SrCaCu2Al [Imm2], (013) surface by r2SCAN → specific surface energy 0.8 J m-2